First-principles data

Ru2Nb3O10 (Pna21), neutral O vacancy; r2SCAN; vacancy-induced Δμ$_{tot}$ 0.00 Bohr magnetons
Dy12Ge2Si10O41 (C2/m); r2SCAN; volume 13.3 Å^3/atom
magnesium zinc oxide MgZnO$_2$ (I4$_1$/amd); r2SCAN; shear elastic modulus 101 GPa; E 255 GPa
potassium scandium fluoride K$_3$ScF$_6$ (Ia-3), (111) facet; r2SCAN; ionization potential 6.84 eV
potassium niobium oxide KNbO$_2$ (Cm); HSE06; calculated band-gap energy 1.91 eV
Ag3 S2 Sb1 Se2 (C2); r²SCAN+rVV10; volume 24.3 Å^3/atom
Ga3 P1 Se3 (C222$_1$); r²SCAN+rVV10; formation enthalpy -0.64 eV atom⁻¹
barium titanium selenide (Pnma); r²SCAN+rVV10; magnetic moment 0.00 μB/atom
Ti2Nb4N3Cl6 (C2/m); r²SCAN+D4; volume 16.6 Å^3/atom
intermetallic ScVCo$_2$Bi$_2$ (I-42d), (102) facet, ISPIN = 1; r2SCAN; γ$_{surf}$ 1.42 J/m²
BeB2 (P-3m1); r2SCAN; magnetic moment 0.00 μB/atom
Pb17PdTi6O36 (Cm); HSE06; calculated band-gap energy 1.44 eV